Simulation summary

Li₂SbNbO₆ [P4/m] by PBEsol => calculated band gap 1.59 eV
tin monosulfide (SnS), atomically thin sheet, in-plane ε_xx = ε_yy = -0.75% by PBEsol => calculated band gap 1.21 eV